First-principles data

GeH(GeH3)2-H oxidation at the Ge-H bond (Ge cluster model, oxidant: HO2⁻, solvent: water), one-step oxidation, [etchant] = 1 M, 2 extra explicit H2O by ωB97M-V/SMD//B3LYP-D4 (remark: this method missed its lab check; B3LYP-D4 and ωB97M-V disagree, so the saddle may be misplaced; probably too high, as this functional overestimates saddles with a long O-O bond; ωB97M-V's barriers for Ge and SiGe are far above those from measured etch rates) => gas-phase electronic part of the Gibbs energy barrier at 25 °C 56.7 kJ/mol, continuum solvation part of the Gibbs energy barrier at 25 °C 35.7 kJ/mol, zero-point part of the Gibbs energy barrier at 25 °C -2.1 kJ/mol, thermal enthalpy part of the Gibbs energy barrier at 25 °C 0.8 kJ/mol, entropic (-TΔS) part of the Gibbs energy barrier at 25 °C 49.7 kJ/mol
Ce-alloyed polar Pca2₁ HfO2 with Ce on 6.25% of cation sites, Hf30Ce2O64 SQS (one configuration), (111) film strained biaxially by -1%, collective polarization reversal, anions crossing the cation planes, Pbcm-mediated by r²SCAN+rVV10 (remark: not checked against measurements) => switching barrier 158.2 meV per formula unit, energy of the reversed state relative to the start, with the dopants left in place 2.8 meV per formula unit, spontaneous polarization (half the charge switched along c) 68.2 μC/cm², spontaneous polarization (normal to the film) 40.2 μC/cm²
TiN(001)/a-ZrO2/TiN(001) MIM structure, mean line of the regular N atoms inside the electrode in a stack by r²SCAN ΔSCF (remark: one small model of the interface; the stack has a lower, rebuilt form) => core-level N 1s binding energy (from the Fermi level, calibrated to one measured line) 397.15 eV
titanium nitride Ti2N [No. 136], Ni at the Ti position by RPBE on r²SCAN geometries (remark: not checked against measurements) => solution energy (against bulk Ni and bulk Ti) 2.39 eV
Al-Zr compound Al3Zr [No. 139], 0.2 at% Zr above stoichiometry, D0_23 (tI16) polymorph by RPBE + dilute-defect thermodynamics (remark: the same calculation in r2SCAN missed its lab check on diffusion in compounds; a lower path may exist) => effective activation energy at 300 °C of diffusion by the Al antisite-vacancy pair, formation plus migration (in the basal plane) 8.80 eV, effective activation energy at 300 °C of diffusion by the divacancy, formation plus migration (in the basal plane) 5.47 eV
first transition state in the aqueous cleavage of the Si-C bond of Si(OH)3-CH2SiH3 (a cluster model of SiC or SiCO) by F⁻, no further explicit waters, etchant at 1 mol/L, associative path; at this point: Si-F forms by B3LYP-D4/C-PCM => Si-C distance (bond to the leaving group) 1.860 Å, magnitude of the imaginary frequency 184 cm-1, Si-F distance (forming bond) 2.311 Å, angle between the forming bond and the bond to the leaving group 85 degrees
Si(100)-(2×1), with one OH and one H on each dimer, and every OH on the same side of the row, reaction BuSH → SBu* + H* (by S-H scission, opening one of the surface's Si-Si bonds; BuSH = butanethiol), 1.18 nm² cell, gas at 10 Pa by transition-state theory on rev-vdW-DF2//r²SCAN+rVV10 (remark: this method missed its lab check on sticking probabilities; the product can fall back, so it assumes a further step that takes 1 s; with estimated vibrations) => log10 of the net rate per site in s⁻¹, ignoring competing reactions (150 °C) -13.1, log10 of the net rate per site in s⁻¹, ignoring competing reactions (250 °C) -11.7, log10 of the net rate per site in s⁻¹, ignoring competing reactions (350 °C) -12.1, log10 of the net rate per site in s⁻¹, ignoring competing reactions (450 °C) -12.5
bare m-ZrO2(-111) surface, surface Zr atom (bonded to 6 O, and to O of the adsorbate; 1.3 Å below the adsorbate-free surface's top heavy atom) beside intact adsorbed MeOH, adsorbed at a surface density of 0.75 × 10¹⁴ per cm² by PBEsol ΔSCF on r²SCAN+rVV10 geometries (remark: its lab check passed, but had no case like this; less sure for a transition metal in a compound) => core-level Zr 3d5/2 binding-energy shift (relative to the substrate's own line) 0.04 eV